First-principles data

r2SCAN predicts that the recoil ejection of HfF from the surface of initially bare amorphous HfO2, with O replaced by 2 F at 7.5 per nm² (kick along the outward normal to the group HfF as a whole, which has 6 Hf-F bonds to the surface and whose Hf lies 1.82 Å below the highest atom, 1.19 nm² cell at 0 K) (remark: not checked against measurements; a learned potential made the glass) has a frozen-atom removal energy (to take neutral HfF far away with every atom frozen) of 22.72 eV.